Simulation summary

DD-PBE0 on HSE06 geometries gives the Si_Hf–In_Hf center in monoclinic hafnium dioxide (charge 0, spin 1/2, about C1 symmetry, nucleus: Hf with 7 O at 2.02 to 2.33 Å, 3.54 Å from the atom with the most spin) (remark: a lower, rearranged state exists) an atomic spin population (Voronoi partitioning) of -0.001 electrons.